First-principles data

With MS-B86bl, we obtain for In5GaN3PAs2 (Cm) (remark: doubtful: it includes the strain energy of another functional's geometry) a formation energy referenced to the P31m phases of In6N3PAs2 and Ga6N3PAs2 of -39.87 meV atom⁻¹.